First-principles data

An ordered monolayer of the alkyne C14H26 (R-C≡CH → RCC* + ½ H2, R = dodecyl) on Cu(111) (clean surface) (2-molecule cell, 5.21 molecules/nm²) was studied in BEEF-vdW on rev-vdW-DF2 geometries (remark: not checked against measurements), where its reaction energy per molecule relative to the uncoated surface and gas-phase molecules (negative = favorable) equals -0.86 eV and its substrate work function before coating equals 4.99 eV.

Within r2SCAN+rVV10 on rev-vdW-DF2 geometries, an ordered monolayer of the phosphonic acid C10H6F17O3P (R-PO(OH)2 → RPO3H* + ½ H2, R = 1H,1H,2H,2H-perfluorodecyl) on bare Mo(110) (2.38 molecules per nm², 1 per cell) (remark: not checked against measurements) is found to have a reaction energy per molecule relative to the uncoated surface and gas-phase molecules (negative = favorable) of -3.61 eV and a substrate work function before coating of 4.76 eV.

Within r2SCAN+rVV10 on rev-vdW-DF2 geometries, an ordered monolayer of the phosphonic acid C4H11O3P (R-PO(OH)2 → RPO3H* + H*, R = butyl, H* on a surface anion) on bare (111)-oriented Cu₂O surface (3-molecule cell, 4.84 molecules/nm²) (remark: not checked against measurements; a non-stoichiometric surface may be more stable; not every molecule is bonded to the surface; protons moved, so the layer isn't quite the equation's product; includes a rearrangement of the surface) is found to have a reaction energy per molecule relative to the uncoated surface and gas-phase molecules (negative = favorable) of -2.38 eV.

An ordered monolayer of the silanetriol C12H28O3Si (O-H* + R-Si(OH)3 → O-Si(OH)2R* + H2O, R = dodecyl) on hydroxyl-covered (0001) plane of α-phase Al₂O₃ with 15.3 × 10¹⁴ bridging OH groups per cm² (1-molecule cell, 5.11 molecules/nm²) was studied in optB88-vdW on rev-vdW-DF2 geometries (remark: not checked against measurements; the silanes aren't cross-linked), where its reaction energy per molecule relative to the uncoated surface and gas-phase molecules (negative = favorable) equals -1.36 eV.